tetragonal polymorph of ZrO₂ (P42/nmc) with 6.25% of its cation sites taken by Ge and 6.25% by Ti, σ = 0, single SQS configuration, Zr₂₈Ge₂Ti₂O₆₄ by r2SCAN (remark: not checked against measurements) → shortest edge of the pseudocubic cell 5.056 Å, middle edge of the pseudocubic cell 5.069 Å, longest edge of the pseudocubic cell 5.257 Å
antipolar Pbca phase of ZrO₂ with Ca and Ta substituted on 6.25% and 12.5% of the cation sites, respectively, σ = 0, single SQS configuration, Zr₂₆Ta₄Ca₂O₆₄ by r2SCAN+rVV10 (remark: not checked against measurements) → shortest edge of the pseudocubic cell 5.026 Å, middle edge of the pseudocubic cell 5.083 Å, longest edge of the pseudocubic cell 5.254 Å